Simulation summary

| Crystal | Symmetry | Method | Theoretical E_gap [eV] |
|---|---|---|---|
| SbVTe4 | P63/mmc | vdW-DF-C09 | 0.00 |